Calculated properties

Task: estimate the DFT-PBEsol result for the Zn$_{\mathrm{i}}$ defect in diamond (carbon) (q = -1, 1 unpaired spin) (remark: from a small supercell, whose images affect the defect strongly).
Answer: distance between Zn and its nearest C neighbour 1.74 Å, Zn–C stretching force constant for the nearest C atom 28.2 eV/Å², Zn–C distance to the 2nd nearest C atom 1.75 Å, k$_{stretch}$(Zn–C) for the 2nd closest C atom to Zn 23.7 eV/Å², 3rd shortest Zn–C interatomic distance 1.77 Å and spring constant for stretching between zinc and the 3rd closest carbon atom 24.6 eV/Å²

Q: What does r²SCAN + T-matrix and Boltzmann transport give for the Cr$_{\mathrm{Si}}$ defect in 3C-silicon carbide (space group F$\bar{4}$3m, #216) (charge +2, defect conc. 1E20 cm-3, w/o free-carrier scattering) (remark: this method missed its lab check on dopants that give free carriers; the defect's scattering is probably a little low; may not be converged in the phonon mesh)?
A: The drop in κ$_{lat}$ at room temperature is 44 % and the increase in thermal resistivity at room temperature is 1.6 m K/kW.